DFT results

1. YBO$_3$ (space group Pnma): DFT (r2SCAN) magnetic moment 0.00 μB per atom